Calculated properties

Compound & Space group & System & Theory & Lattice thermal conductivity within one 100 nm grain (a) [W/(m K)] & Lattice thermal conductivity within one 100 nm grain (b) [W/(m K)] & Lattice thermal conductivity within one 100 nm grain (c) [W/(m K)] \\
\hline
Ba2Ag(PO4)2 & C2/m & at 300 K & DFT-r2SCAN & 2.0 & 2.4 & 1.9 \\
Na4MgGe2Se6 & C2 & at 300 K & DFT-r2SCAN & 0.99 & 0.83 & 0.70 \\